Calculated properties

GaAl2PAs2 [Immm, #71]
functional: DFT-r2SCAN
E_form: -0.21 eV atom⁻¹

BiNbO4 [Cmc21, #36]
functional: HISS
harmonic mean of the directional hole effective masses: 2.505 m_0

TlAlMo2O8 [P-3m1, #164]
functional: DFT-r2SCAN
calculated band gap: 4.35 eV

cubic BN, biaxial ε∥ = -1%, (111) plane
functional: DFT (LDA)
energy difference ΔE with respect to the unstrained lattice: 4.064 meV atom⁻¹
average of the two in-plane principal stresses (tension taken as positive): -11.58 GPa

ε-Ag3Sn
functional: DFT-PBEsol
remark: without LO-TO splitting
highest Γ-point phonon frequency: 162 cm^-1

RbMgAuTe2 [Cmme]
functional: DFT-r2SCAN
low-frequency dielectric constant: 10.8

Cs2ZrSe3 [Cmcm, #63]
functional: DFT-HSE06
unit-cell edge length a: 13.37 angstrom
cell length b: 9.565 angstrom
c-axis length: 7.177 angstrom
crystallographic density Dx: 4.299 g cm⁻³
mean NN distance: 2.934 angstrom

Ca2YAgSe4 [P2/m, #10]
functional: SevenNet-l3i5 (machine-learned potential)
volume per atom: 25.5 Å³/atom

ZrMo2AlN4 [P3m1], on the lattice of WMo2AlN4
functional: DFT-r2SCAN
mean NN distance: 1.910 angstrom
mean bond length between the Zr site and its 4 nearest neighbours: 2.108 angstrom

GaAl2N2P [P3m1], -0.75% uniaxial strain along [11-20]
functional: DFT (LDA)
density of states within about 0.2 eV of the Fermi energy: 0.093 states/eV per atom
energy difference ΔE with respect to the unstrained lattice: 0.439 meV atom⁻¹
σ_uniaxial (tensile > 0): -1.323 GPa

Ti4MoWAl6 [C2/m]
functional: N12
volume per atom: 15.5 Å³/atom

Cs2SeN2 [R-3m, #166]
functional: AM05
electron band mass: 1.24 m_0

Y6In2GaP3 [C2/m], +1% biaxial strain in the (010) plane
functional: DFT-r2SCAN
density of states within about 0.4 eV of the Fermi energy: 0.441 states/eV per atom
energy difference ΔE with respect to the unstrained lattice: 1.995 meV atom⁻¹
average of the two in-plane principal stresses (tension taken as positive): 1.236 GPa

HfW2S6 [P-31m, #162]
functional: r2SCAN+D3(BJ)
calculated band gap: 0.00 eV

CdSnO3 [P21/m, #11], uniaxial strain ε = -1.5% along [010]
functional: r2SCAN+D3(BJ)
softest optical mode frequency at q = 0 (negative if unstable): 55.53 cm^-1
average high-frequency dielectric constant: 3.965
long-wavelength index of refraction (isotropic average): 1.991

Zr6Ga2FeN3 [C2/m]
functional: r2SCAN+rVV10
density of states within about 0.4 eV of the Fermi energy: 0.379 states/eV per atom
degree of spin polarisation around EF: 11.45 %
largest local spin magnetic moment μ_spin: 2.788 Bohr magnetons

ordered Hf0.8Zr0.2 [I4/m, #87]
functional: HISS
volume per atom: 23.2 Å³/atom

Al3PAs2 [I-4m2, #119], biaxial ε∥ = +1.6%, (110) plane
functional: GFN1-xTB (tight binding)
softest optical mode frequency at q = 0 (negative if unstable): 62.03 cm^-1

AlVO4 [F-43m, #216]
functional: DFT-PBEsol
calculated Eg^dir: 3.607 eV

RhNiP [F-43m, #216]
functional: SOGGA
elastic Debye temperature θD: 420.1 K

Ti2Se [P4/nmm, #129]
functional: WC
calculated band gap: 0.00 eV

CsScS2O8 [P-3m1, #164], in the unit cell of RbScS2O8
functional: DFT-HSE06
calculated band gap: 6.27 eV

Sc3C2 [P-3m1, #164], under 10 GPa
functional: DFT-PBEsol
remark: without LO-TO splitting
highest Γ-point phonon frequency: 574 cm^-1

BaHfSb2O8 [C2/m, #12]
functional: DFT-r2SCAN
remark: doubtful
harmonic mean of the directional hole effective masses: 3.547 m_0